crystal; space group; case; functional; remark; result; experimental value
HfTi₃O₈; C2/m; +0.75% axial strain in the [001] direction; optB86b-vdW; doubtful; mean electron mass 0.96 m_e; -
Pt₂CoNiSi₄; Pm; -; MACE-MPA-0 (machine-learned potential); -; energy of formation -0.62 eV/atom; -
Sr₂ScTaO₆; P4/mmm; -; PBEsol; doubtful; hole mass (harmonic mean over directions) 1.458 m_e; -
Mg₂PBr; -; isolated sheet; PBEsol; doubtful; electron affinity 3.66 eV; -
orthorhombic tridymite (SiO2); C2221; -; PBE; -; static permittivity 4.0; SiO2 (amorphous, fused quartz): static permittivity 3.9 (at 1 MHz)
Hf₃ZrO₈; P4̄m2; -; PBEsol; -; mean electron mass 0.92 m_e; -
Ba₂ZrPbO₆; P4/mmm; -; PBEsol; -; hole mass (harmonic mean over directions) 1.134 m_e; -
YSc₂N₃; C2/m; +0.75% axial strain in the [010] direction; LDA; -; "density of states within about 0.4 eV of the Fermi level 0.045 states/eV per atom; energy relative to the unstrained cell 0.703 meV/atom; uniaxial stress, positive in tension 2.680 GPa"; -
MgIn₃; P4/mmm; initialized in the P4/mmm phase; LDA; -; volume 23.7 Å³/atom; -
HfSnS₂Se₂; -; isolated sheet; HSE06; doubtful: the step to a band edge, which was taken from another method's bands, may not hold here; theoretical smallest direct gap 1.080 eV; -
ScAlN₂; P4/mmm; -; PBEsol; -; hole mass (harmonic mean over directions) 0.271 m_e; -
YAuO₂; P6₃/mmc; biaxial ε∥ = -1.5%, (0001) plane; SCAN; -; theoretical smallest direct gap 2.880 eV; -
Ba₂GaPO₆; Pmm2; -; HSE06; -; theoretical smallest direct gap 3.027 eV; -
Ti₃Nb₂C₂N₃; Imm2; biaxial ε∥ = -2.25%, (001) plane; r2SCAN; -; volume 10.0 Å³/atom; -
HfTiB₂; Pmc2₁; biaxial ε∥ = -4.5%, (001) plane; PBE; -; volume 11.1 Å³/atom; -
NbAs; I4₁md; -; MACE-MPA-0 (machine-learned potential); -; energy of formation -0.65 eV/atom; -